First-principles data

chd adsorbed on Ru(0001) precovered with 3.1 Me-amd per nm², 1.59 nm² cell, Me-amd: N,N'-dimethylacetamidinate, chd: 1,3-cyclohexadiene
functional: optB88-vdW//rev-vdW-DF2
remark: the same calculation in rev-vdW-DF2 missed its lab check on clean surfaces; the clean surface's cell may differ in width; it binds differently on the clean surface
change in adsorption energy relative to the clean surface (positive = weaker binding): 1.69 eV

MoO2F2 adsorbed on Mo(110) already carrying 10.7 Si adatoms per square nanometre, 1.12 nm² cell
functional: optB88-vdW//rev-vdW-DF2
remark: the same calculation in rev-vdW-DF2 missed its lab check on clean surfaces; the surface itself rearranges; an adsorbed state may be short-lived; it may split as it lands
change in adsorption energy relative to the clean surface (positive = weaker binding): 1.81 eV

N2O adsorbed on the (111) surface of iridium precovered with 1.9 hfac per nm², 1.61 nm² cell, hfac: hexafluoroacetylacetonate
functional: RPBE//rev-vdW-DF2
remark: the same calculation in rev-vdW-DF2 missed its lab check on clean surfaces; the clean surface's cell may differ in width
change in adsorption energy relative to the clean surface (positive = weaker binding): 0.67 eV

SiH3N(CH3)2 adsorbed on Si-terminated NbSi2(10-12) precovered with 6.5 Br per nm², 1.53 nm² cell
functional: RPBE//rev-vdW-DF2
remark: the same calculation in rev-vdW-DF2 missed its lab check on clean surfaces; the surface itself rearranges; an adsorbed state may be short-lived; it may split as it lands; it binds differently on the clean surface
change in adsorption energy relative to the clean surface (positive = weaker binding): 0.72 eV

Rh(CH2CHCHCH2)Cp adsorbed on Rh(211) precovered with 7.9 NH per nm², 1.78 nm² cell
functional: r2SCAN+rVV10//rev-vdW-DF2
remark: the same calculation in rev-vdW-DF2 missed its lab check on clean surfaces; the slab's lower magnetic state isn't used; it binds differently on the clean surface
change in adsorption energy relative to the clean surface (positive = weaker binding): 3.19 eV